Computed values

crystal & space group & case & method & remark & result \\
\hline
4H-SiC & P63mc & interstitial Au, net spin 0 μB at charge +1 and 1 μB at charge 0, in a metastable form at charge +1 & hybrid DFT (HSE06) & one charge is never the lowest (negative U); such values missed their lab check & emission width at 0 K (electron capture at charge +1) 0.33 eV; emission width at 0 K (hole capture at charge 0) 0.33 eV \\
monoclinic HfO$_{2}$ & P2$_{1}$/c, No. 14 & Ir at an interstitial site, net spin 0 μB at charge +1 and 1 μB at charge 0 & DFT (r2SCAN) & one charge is never the lowest (negative U); the host also self-traps holes; such values missed their lab check & emission width at 0 K (hole capture at charge 0) 0.51 eV \\
diamond cubic Si & Fd-3m & interstitial N, net spin 1 μB at charge 0 and 0 μB at charge -1, in a metastable form at charge 0 & HISS & such values missed their lab check & emission width at 0 K (electron capture at charge 0) 0.13 eV; emission width at 0 K (hole capture at charge -1) 0.11 eV \\
α-quartz SiO2 & P3221 & vanadium (V, which isn't a vacancy) on Si's site, net spin 1 μB at charge 0 and 2 μB at charge -1 & HISS & such values missed their lab check & emission width at 0 K (electron capture at charge 0) 0.71 eV; emission width at 0 K (hole capture at charge -1) 0.69 eV \\
beta-Si$_{3}$N$_{4}$ & P6$_{3}$/m, No. 176 & native N interstitial, net spin 1 μB at charge 0 and 0 μB at charge -1, in a metastable form at charge -1 & DFT (r2SCAN) & such values missed their lab check & emission width at 0 K (electron capture at charge 0) 0.65 eV; emission width at 0 K (hole capture at charge -1) 0.65 eV \\
GaN & - & vacancy–Sc defect pair (V$_{\mathrm{N}}$–Sc$_{\mathrm{Ga}}$), net spin 0 μB at charge +1 and 1 μB at charge 0 & DFT (r2SCAN) & such values missed their lab check & emission width at 0 K (hole capture at charge 0) 0.38 eV \\